Cd6S5Se in R3m / PBEsol / hole mass (harmonic mean over directions) 0.320 m_e
h-WO3 in P6/mmm, No. 191 / HSE06 (remark: doubtful) / hole mass (harmonic mean over directions) 1.738 m_e